Computed values

compound, space group, case, theory, remark, result
amorphous InGaZnO4, -, "O atom (neighbours Ga at 1.86 Å (which has 4 O), Ga at 1.88 Å (4 O), In at 2.20 Å (5 O); 2.41 Å from the defect) at an O vacancy (charge +2; the missing O was bonded to 2 Ga and 1 Zn; nearest metals Ga at 1.6 Å, Zn at 1.9 Å, Zn at 2.5 Å, Ga at 2.8 Å and Zn at 3.1 Å)", LAK on r²SCAN geometries, such values missed their lab check; a learned potential made the glass; includes a lasting rearrangement of the glass, oxygen-17 quadrupolar coupling C_Q 5.65 MHz; EFG tensor asymmetry 0.26
HfAl, "Cmcm, #63", 0.2 at.% excess Al, RPBE + dilute-defect thermodynamics, the same calculation in r2SCAN missed its lab check on diffusion in compounds; a lower path may exist, "apparent a-axis diffusion activation energy at 300 °C, Al antisite–vacancy complex mechanism, formation plus migration 3.50 eV; effective E_a of diffusion by the divacancy mechanism at 300 °C, a direction, sum of formation and migration energies 4.87 eV"
amorphous SiO2 with 4.1 OH per nm², -, "reaction O-H* + BuCHCH2 → O-(BuCHCH2·H)* (BuCHCH2 = 1-hexene), 1.45 nm² cell, gas at 10 Pa", transition-state theory on HSE06-D3(BJ)//r²SCAN+rVV10, "r2SCAN+rVV10 missed its lab check on sticking probabilities; a higher saddle may lie on the way; an unconfirmed saddle; an upper limit; from a constrained structure, not a true saddle; one patch of a glass that a learned potential made; the product can fall back, so it assumes a further step that takes 1 s; the slab has a lower form", "log10(net TOF / s⁻¹) at 150 °C, without competing reactions -10.5; log10(net TOF / s⁻¹) at 250 °C, without competing reactions -8.6; log10(net TOF / s⁻¹) at 350 °C, without competing reactions -7.3; log10(net TOF / s⁻¹) at 450 °C, without competing reactions -6.9"
w-Al0.75Sc0.25N:B with B at 8.33% of cation sites, -, "(0001) film at -1% biaxial strain, one quasi-random Al32Sc12B4N48 cell, single domain", r²SCAN+rVV10, not checked against measurements, "piezoelectric stress constant e33 1.96 C m⁻²; piezoelectric stress constant e31 -0.62 C m⁻²; piezoelectric stress constant e15 -0.34 C m⁻²; thin-film piezoelectric stress constant e31,f (clamped) -1.54 C m⁻²"
NbN, P-6m2, Cu on Nb's site, PBEsol on r²SCAN geometries, not checked against measurements, "defect formation energy of dissolved Cu, chemical potentials fixed by bulk Cu and bulk Nb 3.99 eV"
gas-phase negative ion formation via e⁻ + GaF3 → GaF2 + F⁻, -, -, CCSD(T)//ωB97X-D3(BJ), not checked against measurements, thermodynamic threshold (T = 0 K) 1.91 eV
"Ta adatom on bcc Mo(110), one per surface cell", -, 112 Å² surface cell, PBEsol + Boltzmann transport, the same calculation in r2SCAN missed its lab check, "1 − p, with p the Fuchs specularity parameter (0 for specular reflection) 0.433; Δρ·d per surface, thick-film limit, averaged over current directions 4.44 μΩ cm nm; Δρ·d per surface, thick-film limit, I ∥ [001] 5.10 μΩ cm nm; Δρ·d per surface, thick-film limit, I ∥ [1-10] 3.77 μΩ cm nm; defect cross-section for diffuse scattering 36.5 Å²; Δ(ρt) relative to the clean surface, per defect per nm² 3.74 μΩ cm nm"
β-Si3N4(0001) with 6.0 NH2 and 6.0 NH per nm², -, "Cl atom (bonded to Sn; accepting 2 H bonds from N; one of 4 alike) of intact adsorbed SnCl4, coverage 0.67 per nm²", HSE06 ΔSCF on r²SCAN+rVV10 geometries, not checked against measurements, ΔBE(Cl 2p3/2) vs. Cl bonded to Sn in SnCl4(g) -3.56 eV
gaseous CH3C(CH2)NCH2, -, 10 Pa in 100 Pa of N2, unimolecular rate theory on ωB97M-V//PBE0-D3(BJ), this method missed its lab check on main-group rates; faster routes may be missing, "common logarithm of the upper bound to the total one-step unimolecular thermal decomposition rate in s⁻¹ at 100 °C -30.4; common logarithm of the upper bound to the total one-step unimolecular thermal decomposition rate in s⁻¹ at 200 °C -19.8; common logarithm of the upper bound to the total one-step unimolecular thermal decomposition rate in s⁻¹ at 300 °C -13.0; common logarithm of the upper bound to the total one-step unimolecular thermal decomposition rate in s⁻¹ at 400 °C -8.2; T(k_tot,upper = 0.01 s⁻¹) for one-step unimolecular decomposition 600 °C"
interstitial hydrogen in amorphous indium zinc oxide (In:Zn = 1:5), -, "mean over samples, Fermi level at the conduction band minimum, against ½H2", HSE06, "a learned potential made the glass; the activation energy is too high, to judge by measurements", ΔE_f(min) + ΔE_m(long-range) for charge state +1 0.08 eV
one Cu atom on free-standing monolayer h-BN with a six-atom hole (one ring) whose 6 rim atoms each carry one H, -, -, RPBE on r²SCAN+rVV10 geometries, the same calculation in r2SCAN+rVV10 missed its lab check, "−ΔE_ads at the most stable site, relative to the free atom 0.00 eV; saddle-point energy for permeation relative to the free atom 0.57 eV; energy at the global minimum site vs. adatom on the pristine sheet -0.12 eV; ΔE_TS for passing through the sheet (ref. adatom on pristine sheet) 0.45 eV"
O atom elimination from MoO2(OH) upon gas-phase electron capture to leave the MoO(OH)⁻ anion, -, -, ωB97M-V//ωB97X-D3(BJ), not checked against measurements, thermodynamic threshold (T = 0 K) 5.08 eV